compound; case; functional; remark; result
amorphous In-Ga-Zn-O (In:Ga:Zn = 4:2:3); "In atom (bonded to 4 O; to 5 O without the defect; 2.03 Å from the defect) at an O vacancy holding one H (charge -1; as H on metal; the missing O was bonded to 1 In, 1 Ga and 2 Zn; nearest metals Zn at 1.6 Å, In at 2.0 Å, In at 2.2 Å, Zn at 2.3 Å and Ga at 3.0 Å)"; HSE06 on r²SCAN geometries; "such values missed their lab check, which had only other elements; a learned potential made the glass; it may ionize in a larger cell; metals trap two of the electrons, and in HSE06 such forms are almost never as stable as charge +1"; quadrupole coupling C_Q of ¹¹⁵In -81 MHz
a-InGaZnO₄ (cooling rate 270 K/ps); In atom (bonded to 5 O at 2.05 to 2.20 Å), defect-free, quenched sample 1; LAK on r²SCAN geometries; "such values missed their lab check, which had only other elements; a learned potential made the glass; the sign means little, as η is near 1"; quadrupole coupling C_Q of ¹¹⁵In 179 MHz
amorphous In-Ga-Zn-O (In:Ga:Zn = 3:1:2); "In atom (bonded to 5 O; 3.38 Å from the defect) at an O vacancy (charge +2; the missing O was bonded to 3 In and 1 Zn; nearest metals In at 2.4 Å, In at 2.4 Å, In at 2.4 Å, Zn at 2.9 Å and In at 3.2 Å)"; HSE06 on r²SCAN geometries; "such values missed their lab check, which had only other elements; a learned potential made the glass"; quadrupole coupling C_Q of ¹¹⁵In 165 MHz
In₂O₃ with an amorphous structure; In atom (bonded to 6 O at 2.14 to 2.28 Å), defect-free, quenched sample 3; r²SCAN with semicore states; "such values missed their lab check, which had only other elements; a learned potential made the glass"; quadrupole coupling C_Q of ¹¹⁵In 139 MHz
amorphous In-Ga-Zn-O (In:Ga:Zn = 5:1:6); "In atom (neighbours O at 2.05, 2.12, 2.17, 2.17 and 2.20 Å; nearest metal Zn at 2.96 Å; 2.46 Å from the defect) at an O vacancy (charge +2; the missing O was bonded to 3 In; nearest metals In at 2.3 Å, In at 2.5 Å, In at 3.0 Å, In at 3.2 Å and In at 3.3 Å)"; HSE06 on r²SCAN geometries; "such values missed their lab check, which had only other elements; a learned potential made the glass; includes a lasting rearrangement of the glass; the sign means little, as η is near 1"; "quadrupole coupling C_Q of ¹¹⁵In 324 MHz; field-gradient asymmetry η 0.92"
amorphous In-Ga-Zn oxide (In:Ga:Zn = 2:1:1); "In atom (bonded to 6 O; 3.87 Å from the defect) (the lower in coupling of 2 such) at an O vacancy holding two H (charge 0; as two H on metals; the missing O was bonded to 2 In and 2 Zn; nearest metals Zn at 2.0 Å, In at 2.1 Å, In at 2.2 Å, Zn at 2.5 Å and Zn at 3.4 Å)"; HSE06 on r²SCAN geometries; "such values missed their lab check, which had only other elements; a learned potential made the glass"; quadrupole coupling C_Q of ¹¹⁵In -90 MHz
amorphous InZnO_x (In/Zn = 1/3); "In atom (bonded to 5 O; 3.67 Å from the defect) at an O vacancy (charge +2; the missing O was bonded to 1 In and 3 Zn; nearest metals Zn at 2.0 Å, Zn at 2.3 Å, In at 2.6 Å, Zn at 2.7 Å and Zn at 3.3 Å)"; LAK on r²SCAN geometries; "such values missed their lab check, which had only other elements; a learned potential made the glass"; quadrupole coupling C_Q of ¹¹⁵In 214 MHz
amorphous In-Ga-Zn oxide (In:Ga:Zn = 1:1:4); In atom (bonded to 5 O at 2.10 to 2.27 Å), defect-free, quenched sample 3; LAK on r²SCAN geometries; "such values missed their lab check, which had only other elements; a learned potential made the glass"; quadrupole coupling C_Q of ¹¹⁵In -104 MHz
amorphous In-Ga-Zn oxide (In:Ga:Zn = 10:1:1); In atom (bonded to 5 O at 2.06 to 2.36 Å), defect-free, quenched sample 3; r²SCAN with semicore states; "such values missed their lab check, which had only other elements; a learned potential made the glass; the sign means little, as η is near 1"; quadrupole coupling C_Q of ¹¹⁵In 237 MHz
amorphous In-Ga-Zn-O (In:Ga:Zn = 1:3:2); In atom (bonded to 6 O at 2.10 to 2.26 Å), defect-free, quenched sample 2; LAK on r²SCAN geometries; "such values missed their lab check, which had only other elements; a learned potential made the glass"; quadrupole coupling C_Q of ¹¹⁵In -155 MHz
amorphous In-Ga-Zn oxide (In:Ga:Zn = 3:1:1); In atom (bonded to 5 O at 2.05 to 2.29 Å), defect-free, quenched sample 4; LAK on r²SCAN geometries; "such values missed their lab check, which had only other elements; a learned potential made the glass"; quadrupole coupling C_Q of ¹¹⁵In 239 MHz
amorphous In-Ga-Zn-O (In:Ga:Zn = 4:1:1); "In atom (bonded to 5 O; 3.50 Å from the defect) at an O vacancy holding one H (charge -1; as H on metal; the missing O was bonded to 2 In, 1 Ga and 1 Zn; nearest metals Zn at 1.8 Å, In at 1.8 Å, Zn at 2.5 Å, In at 2.7 Å and In at 3.5 Å)"; LAK on r²SCAN geometries; "such values missed their lab check, which had only other elements; a learned potential made the glass; it may ionize in a larger cell; metals trap two of the electrons, and in HSE06 such forms are almost never as stable as charge +1"; quadrupole coupling C_Q of ¹¹⁵In -238 MHz
amorphous In-Ga-Zn-O (In:Ga:Zn = 1:2:1); In atom (bonded to 5 O at 2.06 to 2.25 Å), defect-free, quenched sample 3; DFT-r2SCAN; "such values missed their lab check, which had only other elements; a learned potential made the glass"; "quadrupole coupling C_Q of ¹¹⁵In -300 MHz; field-gradient asymmetry η 0.24"
amorphous InGaO_x (In/Ga = 3/1); "In atom (bonded to 5 O; to 6 O without the defect; 2.28 Å from the defect) at an O vacancy (charge +2; the missing O was bonded to 3 In; nearest metals In at 2.3 Å, In at 2.5 Å, In at 2.6 Å, In at 2.6 Å and Ga at 3.5 Å)"; LAK on r²SCAN geometries; "such values missed their lab check, which had only other elements; a learned potential made the glass"; quadrupole coupling C_Q of ¹¹⁵In -191 MHz
amorphous In-Ga-Zn-O (In:Ga:Zn = 1:1:2); "In atom (bonded to 5 O; 2.16 Å from the defect) at an O vacancy (charge 0; the missing O was bonded to 2 In and 2 Zn; nearest metals Zn at 1.7 Å, In at 2.2 Å, In at 2.6 Å, Zn at 3.0 Å and Ga at 3.1 Å)"; LAK on r²SCAN geometries; "such values missed their lab check, which had only other elements; a learned potential made the glass"; quadrupole coupling C_Q of ¹¹⁵In -176 MHz
amorphous In-Ga-Zn-O (In:Ga:Zn = 5:1:3); In atom (bonded to 6 O at 2.09 to 2.40 Å), defect-free, quenched sample 4; r²SCAN with semicore states; "such values missed their lab check, which had only other elements; a learned potential made the glass"; quadrupole coupling C_Q of ¹¹⁵In -307 MHz